Simulation summary

## triclinic Zn7Ga3 in P-1, neutral Ga-on-Zn antisite (site 3 of 4), 30 atoms per supercell
DFT-PBEsol results
average DOS within approximately ±0.4 eV of the Fermi level: 0.290 states/eV per atom

## NbCoAl5 in P4/mmm, neutral Nb vacancy, 28-atom cell
TM results
average DOS within approximately ±0.4 eV of the Fermi level: 0.401 states/eV per atom

## orthorhombic MoNiB2 in Pnma, neutral Ni vacancy, 32 atoms per supercell
DFT-r2SCAN results
average DOS within approximately ±0.4 eV of the Fermi level: 0.284 states/eV per atom

## rhombohedral SnSbAs2 in R3m
DFT-HSE06 results
remark: doubtful: the average over energy may be far from the value at the Fermi level itself, and can even change the other way
average DOS within approximately ±0.4 eV of the Fermi level: 0.363 states/eV per atom